{"compound": "tin at the coincidence-lattice interface of molybdenum (110) with the nitrogen-terminated (111) face of TiN", "system": "areal solute density 1/0.98 nm⁻², commensurate 14:13 surface cells, θ = 0.8°, ε(TiN) = 0.2%, -2.7%", "method": "RPBE", "remark": "the same calculation in r2SCAN missed its lab check; an idealized interface, with no sites tried inside the TiN; the fracture surfaces are metastable", "free-surface minus interface segregation energy per solute atom (Rice-Wang, negative = embrittling), with the solute on the TiN fracture surface [eV]": -2.32}
{"compound": "amorphous In-Ga-Zn-O (In:Ga:Zn = 1:1:4)", "system": "Ga atom (bonded to 4 O; 3.63 Å from the defect) at interstitial H (charge -1; as H on metal; nearest metals Zn at 1.8 Å, Ga at 1.8 Å, Zn at 2.2 Å, Zn at 2.5 Å and Zn at 2.7 Å)", "method": "DFT-r2SCAN", "remark": "not checked against measurements; a learned potential made the glass; usually not the lowest form at this charge; without the cell's charged background, about 0.2 eV higher per unit of positive charge; with the core hole its sign may differ", "initial-state Ga 1s core-level shift (CLS) from the mean Ga binding energy in the defect-free film [eV]": -0.10, "initial-state Ga 1s core-level binding energy shift relative to the same atom in the defect-free structure [eV]": 0.03}
{"compound": "OH-terminated α-cristobalite SiO2(101) (4.9 single silanols/nm²)", "system": "etch step (*O)SiF3 + HF(g) + NH3(g) → *OH + NH3(g) + SiF4(g) (HF breaking the last Si-O back bond, with NH3 as the proton's relay; once the site has reacted with 2 HF), 1.63 nm² surface cell", "method": "rev-vdW-DF2//r2SCAN+rVV10", "remark": "r2SCAN+rVV10 missed its lab check on barriers; a higher saddle may lie on the way; a lower path may exist", "activation energy from the adsorbed state [eV]": 1.01, "transition-state energy relative to the separated reactants [eV]": -0.81, "E_TS − E_intermediate for the reverse step [eV]": 0.43, "max_(i<j) (E_j − E_i) along the reaction path, including desorption [eV]": 1.62}
{"compound": "BiSbTe3", "space_group": "P2/m, monoclinic", "system": "phosphorus on the tellurium site (P_Te), ordered alloy, 2n site with mixed 1 Sb / 2 Bi coordination, mean neighbour distance 3.04 Å", "method": "DFT-HSE06", "remark": "this method missed its lab check", "highest stable charge state [e]": 0.00, "lowest thermodynamically stable charge state [e]": -1}
{"compound": "rutile TiO2", "system": "gallium–vacancy defect pair (Ga_Ti–Vac_O), charge 0, spin 1/2, about C1 symmetry, nucleus: Ti with 6 O at 2.00 to 2.02 Å, with the most spin", "method": "PBEsol on HSE06 geometries", "remark": "the defect's images may have set the spin's place", "Voronoi atomic spin population ρ [electrons]": 0.384}
{"compound": "B1 MgO", "system": "nitrogen–hydrogen defect pair (N_O–H_i), charge -1, spin 1/2, about Cs symmetry, nucleus: Mg with 1 H at 1.85 Å, 1 N at 2.03 Å and 5 O at 2.09 to 2.26 Å, 1.85 Å from the atom with the most spin", "method": "DFT-HSE06", "remark": "this charge is never the stable one; the isotropic part lacks core polarization", "A_iso(²⁵Mg) [MHz]": 0.06, "anisotropic ²⁵Mg hyperfine coupling constant b (A∥ = a + 2b) [MHz]": -0.83}
{"compound": "zinc-blende ZnSe", "space_group": "F-43m, cubic", "system": "indium–nitrogen defect pair (In_Zn–N_Se), charge 0, C3v symmetry, local vibrational mode: the 2nd highest of 2, 2-fold degenerate", "method": "HSE06 at r2SCAN's lattice", "harmonic frequency calculated in the 64-atom host supercell with one k-point [cm^-1]": 525}
{"compound": "near-interface N_O plus H in an a-Al2O3/a-InGaZn4O7 stack", "system": "within non-crystalline InGaZn4O7, 6.4 Å from interface no. 1", "method": "DFT-HSE06", "remark": "one site in one model; a metastable level; the glass itself may hold the carrier; includes a wider rearrangement of the stack; this method missed its lab check", "+5/+4 CTL referenced to the VBM of amorphous InGaZn4O7 [eV]": 1.59}
{"compound": "In3AlAs4", "space_group": "P-43m, cubic", "system": "lithium interstitial defect (Li_i), chemically ordered alloy", "method": "DFT-HSE06", "remark": "a lower state may be missing; this method missed its lab check", "highest stable charge state [e]": 1, "lowest thermodynamically stable charge state [e]": 0.00}
{"compound": "amorphous indium gallium oxide with an atomic In:Ga ratio of 2:1", "system": "O atom (bonded to 3 In and 1 Ga; 3.85 Å from the defect) at interstitial H (charge -1; as a hydroxyl; nearest metals In at 2.5 Å, Ga at 2.7 Å, In at 2.8 Å, In at 2.8 Å and Ga at 2.9 Å)", "method": "HSE06 on r2SCAN geometries", "remark": "such values missed their lab check; a learned potential made the glass; it may ionize in a larger cell; metals trap two of the electrons, and in HSE06 such forms are almost never as stable as charge +1; includes a lasting rearrangement of the glass", "¹⁷O quadrupolar coupling constant C_Q [MHz]": 5.08}
{"compound": "wurtzite AlN", "space_group": "P63mc", "system": "As on N's site, neutral", "method": "PBEsol (partly with r2SCAN force constants) + T-matrix", "remark": "not checked against measurements", "first (lowest) phonon-scattering resonance frequency, from phase shifts, whether sharp or broad [THz]": 3.6}
{"compound": "β-Si3N4(0001) with 6.0 NH2 and 6.0 NH per nm²", "system": "band of the antisymmetric Hf-N stretch of NH2 bonded to Hf (2 modes per cell) at the reacting site after the step N-HfCl(NH2)2* + NH3 → N-Hf(NH2)3* + HCl (earlier: HfCl4 binds at N-H and loses Cl as HCl, then NH3 replaces the grafted group's Cl with NH2, releasing HCl (twice)), 1.5 nm² cell", "method": "r2SCAN+rVV10", "remark": "such values missed their lab check in r2SCAN+rVV10; the product may have lower forms; less sure, as it couples to atoms that were held", "intensity-weighted band centre (harmonic) [cm^-1]": 517}